BaNbF6 (R-3m) | DFT (r2SCAN) | electric field gradient Vzz at Ba: 10.7 ×10²¹ V/m² | EFG asymmetry parameter η at the Ba site: 0.00 | unsigned quadrupole coupling constant (QCC) of Ba: 61.3 MHz | maximum barium nuclear quadrupole resonance (NQR) frequency: 30.6 MHz | electric field gradient Vzz at Nb: -18.5 ×10²¹ V/m² | EFG asymmetry parameter η at the Nb site: 0.00
Y3Au2In3 (P-62m) | DFT (r2SCAN) | width of the hyperbolic region: 0.00 eV | mean ε2 over 800–2500 nm (interband only, no Drude term): 40
MgPd6Cu (P4/mmm) | DFT (r2SCAN) | ε″ (interband, 0.5 eV): 68 | ε″ (interband, 0.75 eV): 44 | ε″ (interband, 1 eV): 28 | ε″ (interband, 1.25 eV): 23 | ε″ (interband, 1.5 eV): 21 | ε″ (interband, 2 eV): 17
FePd3Sb8 (R-3), 121Sb Mössbauer spectroscopy | DFT (r2SCAN) | average isomer shift relative to InSb: -1.08 mm/s